Computed values

crystal & symmetry & method & result \\
\hline
TiMg & Cmme & r2SCAN meta-GGA & resistivity × MFP, worst axis 46.4 ×10⁻¹⁶ Ω m² \\
Sn2Rh7Sr3 & R-3m & r2SCAN meta-GGA & resistivity × MFP, worst axis 22.3 ×10⁻¹⁶ Ω m² \\
Sr2FePtO6 & P21/c & r2SCAN+U & resistivity × MFP, worst axis 36.4 ×10⁻¹⁶ Ω m²; degree of transport spin polarisation -100 % \\
In4Pd2YBa & Amm2 & r2SCAN meta-GGA & resistivity × MFP, worst axis 27.5 ×10⁻¹⁶ Ω m² \\
LaIrC & P42/mmc & r2SCAN meta-GGA & resistivity × MFP, worst axis 37.0 ×10⁻¹⁶ Ω m² \\
La2Mg4IrPt & Amm2 & r2SCAN meta-GGA & resistivity × MFP, worst axis 38.8 ×10⁻¹⁶ Ω m² \\
IrGa & C2/m & r2SCAN meta-GGA & resistivity × MFP, worst axis 36.6 ×10⁻¹⁶ Ω m² \\
Y2CoAgC & P4/mmm & r2SCAN meta-GGA & resistivity × MFP, worst axis 22.2 ×10⁻¹⁶ Ω m² \\
Nb2ScB4 & Immm & r2SCAN meta-GGA & resistivity × MFP, worst axis 29.2 ×10⁻¹⁶ Ω m² \\
Ca2Pt4ZnGa3 & P-4m2 & r2SCAN meta-GGA & resistivity × MFP, worst axis 21.4 ×10⁻¹⁶ Ω m² \\
Pt2Sc2La & I4/mmm & r2SCAN meta-GGA & resistivity × MFP, worst axis 15.4 ×10⁻¹⁶ Ω m²; degree of transport spin polarisation 16 % \\
Zn4SrSi3 & P4/mmm & r2SCAN meta-GGA & resistivity × MFP, worst axis 26.6 ×10⁻¹⁶ Ω m² \\
SnGaHf & Cmcm & r2SCAN meta-GGA & resistivity × MFP, worst axis 17.2 ×10⁻¹⁶ Ω m² \\
TaNiAl & Amm2 & r2SCAN meta-GGA & resistivity × MFP, worst axis 47.7 ×10⁻¹⁶ Ω m² \\
Cr2ScYB8 & Pmc21 & r2SCAN meta-GGA & resistivity × MFP, worst axis 286 ×10⁻¹⁶ Ω m² \\
BiMoTi4 & C2/m & r2SCAN meta-GGA & resistivity × MFP, worst axis 42.1 ×10⁻¹⁶ Ω m² \\
Ga2Zn3Ni4 & C2/m & r2SCAN meta-GGA & resistivity × MFP, worst axis 14.6 ×10⁻¹⁶ Ω m² \\
Zn3Ir2Sc3 & P-62m & r2SCAN meta-GGA & resistivity × MFP, worst axis 12.9 ×10⁻¹⁶ Ω m² \\
Ru3Y2Si5 & P4/mnc & r2SCAN meta-GGA & resistivity × MFP, worst axis 66.7 ×10⁻¹⁶ Ω m² \\
RuMo3V4 & Pmmm & r2SCAN meta-GGA & resistivity × MFP, worst axis 11.9 ×10⁻¹⁶ Ω m² \\
Y6RhTe5 & C2/m & r2SCAN+rVV10 & resistivity × MFP, worst axis 74.1 ×10⁻¹⁶ Ω m²; degree of transport spin polarisation -53 % \\
LaBa3O4 & I4/mmm & r2SCAN meta-GGA & resistivity × MFP, worst axis 36.9 ×10⁻¹⁶ Ω m² \\
FeNi5Pt6 & Cmmm & r2SCAN meta-GGA & resistivity × MFP, worst axis 9.76 ×10⁻¹⁶ Ω m²; degree of transport spin polarisation 48 % \\
MnPd5P & P4/mmm & r2SCAN meta-GGA & resistivity × MFP, worst axis 19.1 ×10⁻¹⁶ Ω m²; degree of transport spin polarisation 39 % \\